Calculated properties

transition-state theory on r2SCAN-D4//PBE0-D3(BJ) with Lindemann falloff run on gas-phase reaction Al(N(CH3)2)(CH3)2 → AlH(CH3)2 + CH3NCH2 (remark: the same calculation in ωB97M-V missed its lab check on main-group rates; the saddle lies below the separated products) finished: log10 of the pressure-dependent rate constant in s⁻¹ at 300 °C and 100 Pa of N2 = -0.3
transition-state theory on ωB97M-V//PBE0-D3(BJ) with Lindemann falloff run on gas-phase reaction Zn(N(CH3)2)(C2H5) → ZnH(C2H5) + CH3NCH2 (remark: this method missed its lab check on main-group rates) finished: log10 of the pressure-dependent rate constant in s⁻¹ at 300 °C and 100 Pa of N2 = -3.3
transition-state theory on PBE0-D3(BJ) with Lindemann falloff run on gas-phase reaction Al(Me-amd)(C2H5)2 → AlH(Me-amd)(C2H5) + C2H4, Me-amd: N,N'-dimethylacetamidinate (remark: the same calculation in ωB97M-V missed its lab check on main-group rates) finished: log10 of the pressure-dependent rate constant in s⁻¹ at 300 °C and 100 Pa of N2 = -5.3
transition-state theory on ωB97M-V//PBE0-D3(BJ) with Lindemann falloff run on gas-phase reaction AlH2(CH3CH(CH3)O) → AlH2(CH3) + CH3CHO (remark: this method missed its lab check on main-group rates; the saddle lies below the separated products) finished: log10 of the pressure-dependent rate constant in s⁻¹ at 300 °C and 100 Pa of N2 = -1.5
RPBE + harmonic transition-state theory on rescaled rev-vdW-DF2 geometries and vibrations run on migration of the N atom from a deeper site toward the Al-terminated (100) surface of RuAl, 1.4 N atoms/nm², from its most stable site 2.15 to 4.3 Å deep to that up to 2.15 Å deep (remark: not checked against measurements) finished: log10 k (k in s⁻¹) at 200 °C = -12.0, log10 k (k in s⁻¹) at 300 °C = -7.6, log10 k (k in s⁻¹) at 400 °C = -4.5
transition-state theory on r2SCAN+rVV10 run on SiOₓ (amorphous, x = 1.5, cell formula Si44O66), reaction Si-Si + HF → Si-F + H-Si of one molecule with one Si-Si bond, at one 2.37 Å bond picked for a low product, with the attacked Si bonded to 3 O and 1 Si, and the leaving Si to 2 O and 2 Si at angles of 99°, 109° and 117° to the bond (remark: not checked against measurements; the glass is a bond-switching model; other bonds change too; may be several orders of magnitude too high; no tunnelling or back reaction) finished: log10 of the rate constant in s⁻¹ from the pre-reaction complex at 25 °C = -14.7, base-10 logarithm of the per-bond reaction rate in s⁻¹ under equilibrium with the gas phase (p = 1 bar, T = 25 °C) = -17.0
transition-state theory on r2SCAN+rVV10 run on organosilicate glass (SiCOH) with CH2 as a quarter of its bridges (modelled as Si32C16O48H32), reaction Si-O + NH3 → Si-NH2 + H-O of one molecule with one Si-O bond, at one 1.62 Å bond picked for a low transition state, with the attacked Si bonded to 4 O, and the leaving O to 2 Si at an angle of 162° to the bond (remark: not checked against measurements; the glass is a bond-switching model; may be several orders of magnitude too high; no tunnelling or back reaction) finished: log10 of the rate constant in s⁻¹ from the pre-reaction complex at 25 °C = -9.8, base-10 logarithm of the per-bond reaction rate in s⁻¹ under equilibrium with the gas phase (p = 1 bar, T = 25 °C) = -14.1
transition-state theory on r2SCAN+rVV10 run on amorphous SiBCN with 8% H (modelled as Si28B24N54C8H10), reaction Si-N + HF → Si-F + H-N of one molecule with one Si-N bond, at one 1.78 Å bond picked as typical, with the attacked Si bonded to 4 N, and the leaving N to 3 Si at angles of 111° and 122° to the bond (remark: not checked against measurements; the glass is a bond-switching model; this glass's gap and easiest reactions may be those of defects; no tunnelling or back reaction) finished: log10 of the rate constant in s⁻¹ from the pre-reaction complex at 400 °C = 2.7, base-10 logarithm of the per-bond reaction rate in s⁻¹ under equilibrium with the gas phase (p = 1 bar, T = 400 °C) = -1.0, log10 of the rate constant in s⁻¹ from the pre-reaction complex at 900 °C = 7.0, base-10 logarithm of the per-bond reaction rate in s⁻¹ under equilibrium with the gas phase (p = 1 bar, T = 900 °C) = 1.7
transition-state theory on ωB97M-V//PBE0-D3(BJ) with Lindemann falloff run on the gas-phase reaction Al(N(CH3)2)2Br → AlH(N(CH3)2)Br + CH3NCH2 (remark: this method missed its lab check on main-group rates) finished: log10 of the pressure-dependent rate constant in s⁻¹ at 300 °C and 100 Pa of N2 = -2.5
r2SCAN+rVV10 + harmonic transition-state theory on rescaled rev-vdW-DF2 geometries and vibrations run on B penetration into Pt(111), 2.1 B atoms/nm², from its most stable site up to 2.15 Å deep to that 2.15 to 4.3 Å deep (remark: not checked against measurements) finished: log10 k (k in s⁻¹) at 200 °C = -9.4, log10 k (k in s⁻¹) at 300 °C = -5.5, log10 k (k in s⁻¹) at 400 °C = -2.8
rev-vdW-DF2 + harmonic transition-state theory run on O penetration into Nb(110), 1.6 O atoms/nm², from its most stable site on the surface to that up to 2.15 Å deep finished: log10 k (k in s⁻¹) at 200 °C = -5.1, log10 k (k in s⁻¹) at 300 °C = -2.0, log10 k (k in s⁻¹) at 400 °C = 0.2
transition-state theory on PBE0-D3(BJ) with Lindemann falloff run on gas-phase reaction BH2OH → BHO + H2 (remark: the same calculation in ωB97M-V missed its lab check on main-group rates) finished: log10 of the pressure-dependent rate constant in s⁻¹ at 300 °C and 100 Pa of N2 = -9.0